* F-terminated Si(111) (one F per surface Si atom), etch step (*Si)3SiF + MeOH(g) → (*Si)3Si(OCH3) + HF(g) (MeOH replacing F), 1.15 nm² surface cell: r2SCAN+rVV10 (remark: its k-points omit Γ, so the gap may be too wide) lowest unoccupied level of the slab (after the step, with any gaseous product gone, relative to vacuum) -5.02 eV